Simulation summary

single O atom inserted into amorphous Cu50Zr50, in one cell, at the highest saddle of the easiest endless path, with nearby atoms Zr 2.04, Zr 2.05, Zr 2.06, Cu 2.07 Å away | DFT (r2SCAN) (remark: a learned potential made the glass; no mode is imaginary here, as the unstable one also moves the host) | ν_min of the three O modes (host fixed): 177 cm^-1 | rigid-host ν_vib(O) for the middle of the three modes: 462 cm^-1 | vibration frequency of the stiffest of the three oxygen modes in a static host: 504 cm^-1
a single Mo adatom on two layers of pseudomorphic Pd on W(110) | DFT-PBEsol (remark: not checked against measurements; a lower site may have been missed; the adatom is metastable, as it's lower once it enters or rearranges the surface; it may sink or react before it hops; the added element's arrangement is assumed) | activation barrier for atomic exchange between the adatom and the surface layer: 0.127 eV
m-zirconium oxide, hydrogen–silicon complex (H_i–Si_Zr), charge 0, spin 1/2, about C1 symmetry, nucleus: O with 1 H at 1.00 Å and 3 Zr at 2.17 to 2.26 Å, 2.92 Å from the atom with the most spin | r2SCAN on HSE06 geometries (remark: this charge is never the stable one; in a test radical the isotropic part was over 25% off the all-electron value) | ¹⁷O isotropic hyperfine coupling constant: -68.3 MHz | electron–nuclear dipolar coupling constant T for ¹⁷O (A∥ = A_iso + 2T): -14.6 MHz
amorphous InGaO_x (In/Ga = 1/1), O atom (bonded to 1 In and 2 Ga at 1.88 to 2.23 Å), pristine, quenched model 5 | DFT (r2SCAN) (remark: such values missed their lab check; a learned potential made the glass) | oxygen-17 quadrupolar coupling C_Q: 5.05 MHz | asymmetry ηQ of the quadrupole coupling tensor: 0.42
the aqueous cleavage of the Si-O bond of SiF3-OAl(OH)3⁻ (a cluster model of a silicate of Al) by HF2⁻, 3 further explicit waters, etchant at 1 mol/L, associative path | ωB97M-V/C-PCM//B3LYP-D4 (remark: this method missed its lab check; continuum solvation is poor at so high a charge; another path, with a much lower barrier, may be taken instead; the metal has fewer neighbors than in many solids, so may react far more easily than its film; the metal may hold too few waters; forms with a further bridge, which can be much lower, were left out) | Gibbs free energy barrier at 25 °C (largest rise from the reactants or any preceding minimum): 36.5 kJ mol⁻¹ | log10 k (Eyring, per bond, k in s⁻¹, 25 °C, 1 M etchant): 6.4
Os monomer on bare TiN(100) | transition-state theory on RPBE with r2SCAN+rVV10's prefactor (remark: the same calculation in r2SCAN+rVV10 missed its lab check on barriers; the program warned about an electronic state) | adatom hop rate per path along the easy diffusion direction at 25 °C: 0.34 s⁻¹ | adatom hop rate per path along the easy diffusion direction at 100 °C: 120 s⁻¹ | adatom hop rate per path along the easy diffusion direction at 250 °C: 97000 s⁻¹ | adatom hop rate per path along the easy diffusion direction at 400 °C: 4e+06 s⁻¹
amorphous In-Ga-Zn-O (In:Ga:Zn = 1:4:1), O atom (neighbours Ga at 1.91 Å (which has 5 O), Zn at 2.12 Å (4 O), In at 2.12 Å (5 O), In at 2.37 Å (6 O); 2.41 Å from the defect) at an O vacancy (charge +2; the missing O was bonded to 2 Ga and 1 Zn; nearest metals Ga at 1.9 Å, Zn at 2.1 Å, Ga at 2.6 Å, Ga at 3.4 Å and Ga at 3.4 Å) | LAK ΔSCF on r2SCAN geometries (remark: not checked against measurements; a learned potential made the glass; includes a lasting rearrangement of the glass; without the cell's charged background, about 0.2 eV higher per unit of positive charge) | O 1s BE shift vs. mean O BE of the defect-free film: -0.11 eV
CH2CC–H bond-breaking step CH3CC* → CH2CC* + H* on Al-terminated D023-ZrAl3(110) | r2SCAN+rVV10//rev-vdW-DF2 (remark: not checked against measurements) | reaction energy with each species adsorbed separately: 0.08 eV
HCOO on the (110) surface of molybdenum precovered with 1.8 CH2CHCHCH2 species per nm², in-plane cell area 1.12 nm² | optB88-vdW//rev-vdW-DF2 (remark: the same calculation in rev-vdW-DF2 missed its lab check on clean surfaces; the layer has a lower arrangement that the search missed) | energy of formation from H2O(g), CH4(g) and H2(g): -0.38 eV | adsorption energy difference from the bare surface (positive if weaker): -0.12 eV
Fe monomer on bare ZrN(100) | rev-vdW-DF2 (remark: the same calculation in r2SCAN+rVV10 missed its lab check on metal adatoms; the program warned about an electronic state) | adsorption energy referenced to the isolated gas-phase atom (negative if bound): -2.994 eV
sapphire (aluminium oxide), hydrogen–lanthanum complex (H_i–La_Al), charge 0, spin 1/2, about C1 symmetry, nucleus: O with 4 Al at 1.88 to 2.02 Å and 1 H at 2.00 Å, 2.0 Å from the atom with the most spin | r2SCAN on HSE06 geometries (remark: this charge is never the stable one) | ¹⁷O NQCC: 2.07 MHz | site spin magnetisation (Voronoi-cell integration): 0.057 electrons
amorphous SiOCN with 11 at.% H (Si40O40N18C10H14 model), reaction Si-O + HCl → Si-Cl + H-O of one molecule with one Si-O bond, transition state for attack on a representative 1.6 Å Si–O bond, attacked Si coordinated by 4 O, leaving O by 2 Si at 142° to that bond | r2SCAN+rVV10 (remark: the glass is a bond-switching model; the attacked bond doesn't fully break) | imaginary vibrational frequency with the remaining glass atoms frozen: 212 cm^-1 | distance of the departing oxygen atom from the attacked silicon atom: 1.79 Å | Si–Cl distance (attacked atom to the molecule's Cl): 2.30 Å | distance between the Cl of the molecule and the transferred H: 2.09 Å | distance between the leaving O and the transferred H: 1.01 Å
zinc-blende CdTe (space group F-43m), P on Te's site next to interstitial H, charge 0, C3v symmetry, local vibrational mode: the highest of 4, mainly a stretch of P-H | DFT (r2SCAN) (remark: the structure may be metastable in r2SCAN) | H→D isotope shift of the defect's harmonic vibrational frequency: -644.7 cm^-1 | harmonic H/D frequency ratio with the defect's H replaced by D: 1.393
Pd2Si (space group P-62m), Ru on Pd's site, the lowest of the inequivalent sites | DFT (r2SCAN) | Bader charge on Ru: -0.76 e | μ(Ru): 0 μB | V_rel: -0.3 Å³ | minimum Ru-Si distance: 2.34 Å | minimum Ru-Pd distance: 2.88 Å
reaction CH3OH* → CH3* + OH* on Ru(0001) precovered with 3.1 Me-amd per nm², 1.59 nm² cell, Me-amd: N,N'-dimethylacetamidinate | RPBE//rev-vdW-DF2 (remark: not checked against measurements) | reaction energy with each species adsorbed separately: 0.57 eV
one cesium atom on an unsupported, defect-free monolayer of GaSe | RPBE on r2SCAN+rVV10 geometries (remark: not checked against measurements; may not be converged) | penetration barrier through the sheet from the landing site: 4.51 eV